Calculated properties

Q: What does r2SCAN-D4//ωB97X-D3(BJ) give for the gas-phase dissociative ionization e⁻ + VO(OiPr)3 → VO(OiPr)2⁺ + OiPr + 2 e⁻ (remark: not checked against measurements)?
A: The thermochemical threshold at 0 K is 11.37 eV.

Task: estimate the transition-state theory on r2SCAN+rVV10 result for the reaction Ge2H6(g) → Ge2H5* + H* (dissociative adsorption) at two neighbouring atoms of a step's edge (bare Si and bare Si) on Si(001)-(2×1) with SB steps lacking rebonded edge atoms and H passivation away from the reaction site (4.73 nm² cell) (remark: this method missed its lab check on barriers; a barrierless path may exist; a spin crossing wasn't calculated).
Answer: log k (base 10, s⁻¹) referenced to the adsorbed state, T = 800 °C 12.2

Task: estimate the HSE06 result for monolayer 1T-HfS2 (free-standing) containing OH_S (remark: depends on the cell's size; such values missed their lab check).
Answer: charge-state transition level (0/−) referenced to the VBM 2.06 eV, charge-state transition level (0/−) under the CBM 0.12 eV and ε(0/-1) vs. vacuum -5.00 eV

Q: What does harmonic transition-state theory on RPBE//rev-vdW-DF2 give for SiCl3OC(CH3)(CHC(CH3)(O))(ads) → SiCl2OC(CH3)(CHC(CH3)(O))(ads) + Cl(ads) on NiSi2(111) (Si-terminated) (remark: a lower, chelated state may have been missed)?
A: The 200 °C forward rate constant, log10(k/s⁻¹) is -0.1, the 300 °C forward rate constant, log10(k/s⁻¹) is 2.1 and the 400 °C forward rate constant, log10(k/s⁻¹) is 3.7.

Q: What does r2SCAN+rVV10 give for NEt3 adsorbed on bare Co(0001) (coverage 1.19 per nm², intact)?
A: The total Bader charge summed over the adsorbate atoms, net of nuclear charge is 0.00 e, the work function shift upon adsorption is -1.64 eV and the adsorbate spin magnetic moment from Hirshfeld partitioning (absolute value) is 0.03 μB.

Q: What does r2SCAN give for Si on the Mg site in rutile MgF2?
A: The Q_Bader(Si), q = +2 is 3.43 e and the Q_Bader(Si), q = 0 is 1.70 e.

Task: estimate the B2GP-PLYP-D3(BJ)//ωB97X-D3(BJ) result for gaseous Nb(NH2) (name: amidoniobium) (remark: the triplet is spin-contaminated, so the true gap may differ much).
Answer: electronic energy of the S = 1 state relative to the S = 2 state 0.43 eV

Task: estimate the r2SCAN with semicore states result for a Ga atom (bonded to 4 O at 1.79 to 1.89 Å) in a-InGaZnO4 at a low density of 5.53 g/cm³ (defect-free, quenched sample 6) (remark: such values missed their lab check; a learned potential made the glass).
Answer: ⁷¹Ga quadrupolar coupling constant C_Q -22.0 MHz

Task: estimate the B3LYP-D4/C-PCM result for the third transition state in the aqueous cleavage of the Si-O bond of Si(OSiH3)2F-OSiH3 (a cluster model of SiO2) by water (helped by H2PO4⁻) (3 further explicit waters, etchant at 1 mol/L, associative path; at this point: H transfer).
Answer: d(Si–O) for the bond to the leaving group 1.892 Å and imaginary frequency magnitude 367 cm⁻¹

Task: estimate the ωB97M-V//ωB97X-D3(BJ) result for the gas-phase insertion pathway from PtCl2(CO)2 + SiF2 to Pt(SiClF2)Cl(CO)2 (remark: this method missed its lab check on activation energies; a lower saddle may exist).
Answer: activation enthalpy ΔH‡ at 298 K for the singlet pathway from isolated reactants -4.3 kJ/mol

Q: What does scalar-relativistic PBE0 give for a two-atom system of uncharged Zn and Sr in free space (lowest electronic state found, spin-unrestricted) (remark: unlike r2SCAN's)?
A: The net number of unpaired electrons at 0.25 Å is 0.00 and the net number of unpaired electrons at 2.6 Å is 0.00.

Task: estimate the r2SCAN result for Ag on Sc's site in L12 Al3Sc in Pm-3m (remark: not checked against measurements).
Answer: principal value of the isotropic elastic dipole tensor, P (positive = expansive) 0.2 eV

Q: What does ωB97X-D3(BJ) give for the abstraction reaction GeH4 + CH3 → GeH3 + CH4 in the gas phase?
A: The length of the reacting Ge–H bond in the first reactant is 1.53 Å, the Mayer bond order of the reacting Ge-H bond in the first reactant is 0.96 and the Hirshfeld stockholder charge of the first reactant's germanium atom is 0.24 e.

Task: estimate the rev-vdW-DF2 with HSE06 band edges result for an Al interstitial in C-type Y2O3 (with the pure elements as reservoirs) (remark: a lower state may be missing; an unsure finite-size correction; not checked against measurements).
Answer: formation energy for EF in the middle of the band gap -0.17 eV and preferred defect charge q with the electron chemical potential at mid-gap 3 e

Task: estimate the r2SCAN+rVV10 result for antipolar o-ZrO2 (Pbca) with 12.5% of cation sites occupied by Al and 12.5% by Nb (stress-free, one quasi-random Zr24Al4Nb4O64 cell).
Answer: mean Bader net atomic charge on aluminum 2.60 e, mean Bader net atomic charge on zirconium 2.69 e, mean Bader net atomic charge on niobium 2.87 e and mean Bader net atomic charge on oxygen -1.35 e

Task: estimate the HISS result for Re on the Ga site in Ga1 N1 (net spin 2 μB at charge +2 and 1 μB at charge +1).
Answer: configuration coordinate displacement ΔQ for the +2/+1 transition 1.96 amu^½ Å and largest shift in atomic position between the relaxed +2 and +1 charge states 0.11 Å